Calculated properties

compound	space group	system	method	remark	result
Na3LiTi4Ir4Sn4	P-43m	-	MACE-MPA-0 (machine-learned potential)	-	isotropic shear modulus μ (Hill approximation) 48.18 GPa; E_Hill 129.0 GPa; max. Γ phonon freq. (computed cell) 380.8 1/cm; energy of mixing ΔE_mix (reference states: LiTiIrSn and NaTiIrSn, both in space group F-43m) 5.696 meV per atom; Hill-averaged Poisson ratio 0.338; aggregate compressional wave velocity VP 4.569 km s⁻¹
HgZn2S2Se	R3m	neutral vacancy on the sulfur sublattice (VS) (next to 1 Hg and 3 Zn), 24-site supercell	DFT-HSE06	-	calculated largest spacing between adjacent energy levels near the Fermi level 1.174 eV; calculated energy of the lowest unoccupied state relative to the highest occupied state 1.174 eV
TiNbVIr(110)	F-43m	thickness t = 10.9 Å	DFT (LDA)	-	electron work function 4.14 eV
Sn3Ge4C(11-20)	P3m1	thickness t = 4.0 Å	WC	-	electron work function 4.35 eV
TaPt(001)	Pmma	thickness t = 9.9 Å	r2SCAN+SOC	-	electron work function 4.06 eV
Al2BP3(100)	Imm2	thickness t = 3.6 Å	HSE12s	doubtful: it includes the strain energy of another functional's geometry	surface energy γ 0.75 J/m2
Pt6CuSb	Fm-3m	indium replacing antimony (InSb), site fraction 1/4	DFT-r2SCAN	doubtful	ΔE_sub -0.95 eV
AgScO2	C2/m	-	BEEF-vdW	-	median energy of optical excitations 5.358 eV